DFT results

At the harmonic transition-state theory on rev-vdW-DF2 level, Hf(HBr)(NH)* dissociation into Hf(NH)* and HBr* on the Hf/N-terminated HfN(100) surface (remark: this method missed its lab check on barriers; the program warned about an electronic state; a pose with a barely broken bond is lower; a lower path, on which other bonds change too, may exist; a reactant or product has no intact minimum) shows a log10 of the forward rate constant in s⁻¹ (200 °C) of 6.0, a log10 of the forward rate constant in s⁻¹ (300 °C) of 7.1 and a log10 of the forward rate constant in s⁻¹ (400 °C) of 7.8.
According to RPBE on r2SCAN+rVV10 geometries, one Mg atom on free-standing monolayer 1H-WSe2 with a vacancy of one W and all its six Se neighbours (remark: the same calculation in r2SCAN+rVV10 missed its lab check; the empty opening is metastable) has a binding energy (at its deepest site, against the free atom, positive if bound) of 3.47 eV and an energy relative to an adatom on the pristine sheet (at its deepest site) of -3.52 eV.
At the r2SCAN+rVV10 level, the reaction Si-N + H2O → Si-OH + H-N of one molecule with one Si-N bond in Si40O40N18C10H14 model of amorphous SiOCN with 11 at.% hydrogen (at one 1.76 Å bond picked as typical, with the attacked Si bonded to 2 O and 2 N, and the leaving N to 3 Si at angles of 119° and 124° to the bond, with the molecule beside it, before it reacts) (remark: the glass is a bond-switching model) shows a distance from the attacked Si to the leaving N of 1.76 Å, a distance from the attacked Si to the molecule's O of 4.29 Å, a distance from the molecule's O to the transferred H of 0.97 Å and a distance from the leaving N to the transferred H of 5.86 Å.
At the transition-state theory with Eckart tunneling on r2SCAN-D4//ωB97X-D3(BJ) level, the gas-phase oxidative addition RhCp(CO) + CH3CH2I → Rh(C2H5)CpI(CO) (remark: the same calculation in ωB97M-V missed its lab check on rates; overstated, as the saddle lies below the reactants; may be far slower at low pressure; backside and radical paths weren't searched) shows a log10 of the rate constant in cm³ molecule⁻¹ s⁻¹ (100 °C, high-pressure limit) of -9.8, a log10 of the rate constant in cm³ molecule⁻¹ s⁻¹ (200 °C, high-pressure limit) of -10.6, a log10 of the rate constant in cm³ molecule⁻¹ s⁻¹ (300 °C, high-pressure limit) of -11.4 and a log10 of the rate constant in cm³ molecule⁻¹ s⁻¹ (400 °C, high-pressure limit) of -12.0.
At the RPBE level, a cluster of 4 Pd atoms on Ru(0001) precovered with 0.25 ML of O at hcp sites in a (2×2) pattern (lowest form found, unreacted with the surface) (remark: the same calculation in r2SCAN+rVV10 missed its lab check; a larger cell may hold a lower, longer shape; rests on an intact structure that is metastable against reacting with the surface) shows a binding energy per atom against isolated adatoms (positive if bound) of 0.05 eV, an energy to detach one atom as an isolated adatom of 0.08 eV, a binding energy per atom against free atoms (positive if bound) of 2.68 eV and an energy to split into adsorbed clusters of 2 and 2 atoms of 0.37 eV.
According to r2SCAN+rVV10, one Sc atom on free-standing pristine monolayer 1T-PtS2 (where it lands) has a Bader charge of Sc of 1.74 e, a Hirshfeld moment of Sc of 0.03 μB, a net spin moment of 1 μB, a shortest Sc-S distance of 2.41 Å and a shortest Sc-Pt distance of 2.63 Å.
At the r2SCAN-D4/SMD//B3LYP-D4 level, the H3PO4 + SiF3(OH) reaction leading to H2O + SiF3(OP(O)(OH)2) in an aqueous medium (undissociated molecules at 1 mol/L in pure water, no explicit solvent) (remark: checked against only a few measurements) shows a Gibbs energy of reaction at 25 °C of 24.9 kJ/mol.
According to transition-state theory on rev-vdW-DF2//r2SCAN+rVV10 (no better than guessing on published processes), the initial uptake of (2,4-dimethylpentadienyl)(ethylcyclopentadienyl)ruthenium after the inhibitor butanethiol (100 Pa; a full layer wherever it stays) on bare TiN(100) versus amorphous Si3N4 with 4.3 NH2 and 4.3 NH per nm² (precursor at 10 Pa) (remark: this method missed its lab check on sticking probabilities; first steps on ideal surfaces, not a film's selectivity; one patch of a glass that a learned potential made; the slab has a lower form; this approach missed its lab check on selectivity; uptake on Si3N4 may be too low; uptake on TiN(100) is rough) has a log10 of the uptake rate on TiN(100) over that on Si3N4 (250 °C) of -64.4 and a log10 of the uptake rate on TiN(100) over that on Si3N4 (350 °C) of -55.1.